Calculated properties

Q: What does r2SCAN give for Hf4Pd (space group I4/mmm, #139)?
A: The ε_misfit (best symmetry-preserving match on diamond(001)) is 10.9 %, the smallest supercell area lattice-matched to diamond(001) within 2% is 51 Å², the lattice mismatch strain with (001) diamond for the best simple match that retains symmetry is 10.9 % and the lattice-mismatch strain for the best simple fit to a diamond(001) substrate is 10.9 %.

Task: estimate the r2SCAN result for La4Mg (space group I4/mmm).
Answer: ε_misfit (best symmetry-preserving match on diamond(001)) 7.6 %, smallest supercell area lattice-matched to diamond(001) within 2% 57 Å², lattice mismatch strain with (001) diamond for the best simple match that retains symmetry 7.6 % and lattice-mismatch strain for the best simple fit to a diamond(001) substrate 7.6 %